The (210) surface of Nb6OsPt (Pm-3) was studied in DFT (r2SCAN), where its surface formation energy equals 2.77 J m-2.
Within DFT (r2SCAN), the (001) surface of Nb15AgB16 (Cmm2) is found to have a surface formation energy of 2.83 J m-2.
The (011) facet of Cs2AgNbSe4 (Fddd) was studied in r²SCAN+rVV10, where its surface formation energy equals 0.21 J m-2.
Within r²SCAN+D4, the (10-1) facet of AlC4N2H4Br3 (C2/c) is found to have a surface formation energy of 0.12 J m-2.
Within DFT (r2SCAN), the (100) facet of NiGeP (P2_1/c) (NM calculation) is found to have a surface formation energy of 0.93 J m-2.
Within DFT (r2SCAN), the (114) facet of Gd3Pt4Zn4 (Immm) is found to have a surface formation energy of 1.20 J m-2.
The (20-1) facet of Ag2ZnSnTeS3 (Cm) was studied in r²SCAN+rVV10 (remark: may be polar), where its surface formation energy equals 0.54 J m-2.
The (105) facet of ordered Ta0.6Nb0.4 (I4/mmm) was studied in r²SCAN+rVV10, where its surface formation energy equals 2.71 J m-2.
Within DFT (r2SCAN), the (10-11) facet of Y3Pt5 (P-62m) is found to have a surface formation energy of 1.49 J m-2.
Within DFT (r2SCAN), the (001) facet of ordered Pd2Ge0.5Si0.5 (Pnma) is found to have a surface formation energy of 1.40 J m-2.
Within DFT (r2SCAN), the (100) surface of Zr2Ta3Ga2Ge2 (P21/c) is found to have a surface formation energy of 2.21 J m-2.
The (11-22) facet of BaZnO2 (P3_121) was studied in DFT (r2SCAN), where its surface formation energy equals 0.93 J m-2.
The (210) facet of rock salt SnAs (Fm-3m) was studied in DFT (r2SCAN), where its surface formation energy equals 0.51 J m-2.
The (0001) surface of Li2ZrN2 (P-3m1) was studied in DFT (LDA), where its surface formation energy equals 0.62 J m-2.
The (110) surface of Co4Pd5 (I4/mmm) was studied in DFT (r2SCAN), where its surface formation energy equals 1.77 J m-2.
Within DFT (PBEsol), the (10-11) facet of Ti2GaO (P6_3/mmc) is found to have a surface formation energy of 1.52 J m-2.
The (110) surface of ZnF2 (Pbcn) was studied in r²SCAN+rVV10, where its surface formation energy equals 0.77 J m-2.
The (0001) facet of Ag6TcF12 (R-3) was studied in DFT (r2SCAN), where its surface formation energy equals 0.21 J m-2.
Within DFT (r2SCAN), the (112) facet of ZrNiSi (Pnma) (NM calculation) is found to have a surface formation energy of 2.21 J m-2.
The (130) surface of LiNdGeO4 (Pbcn) was studied in DFT (r2SCAN), where its surface formation energy equals 1.12 J m-2.
Within DFT (r2SCAN), the (10-10) facet of Sc4SbTe3 (P6_3/mmc) is found to have a surface formation energy of 0.68 J m-2.
Within DFT (r2SCAN), the (11-3) surface of Ca2LaTaO6 (Pc) is found to have a surface formation energy of 1.22 J m-2.
The (013) facet of HfTiRe (Imma) was studied in DFT (r2SCAN), where its surface formation energy equals 2.61 J m-2.
Within DFT (r2SCAN), the (001) facet of MgPd8H6 (P-1) is found to have a surface formation energy of 0.68 J m-2.
The (001) facet of Ag2ZnSnSeS3 (Cm) was studied in DFT (r2SCAN) (remark: may be polar), where its surface formation energy equals 0.96 J m-2.
The (010) surface of PbMg40Zn7N32 (Imm2) was studied in DFT (r2SCAN) (remark: perhaps lowered by a distortion), where its surface formation energy equals 1.56 J m-2.
The (102) facet of Ca2Ge (Pnma) was studied in r²SCAN+rVV10, where its surface formation energy equals 0.93 J m-2.
Within DFT (r2SCAN), the (11-1) surface of Be2Sn2As3P (C2) is found to have a surface formation energy of 0.86 J m-2.
The (211) facet of CaPd4Ge2 (P4_2/mnm) was studied in DFT (r2SCAN), where its surface formation energy equals 1.17 J m-2.
The (103) facet of Ag16HgZn7Si8Se32 (I-4) was studied in DFT (r2SCAN), where its surface formation energy equals 0.41 J m-2.
The (001) surface of Mn2Ni (I4/mmm) was studied in DFT (r2SCAN), where its surface formation energy equals 1.47 J m-2.
Within r²SCAN+rVV10, the (103) surface of Mg5Se4S (Immm) is found to have a surface formation energy of 0.65 J m-2.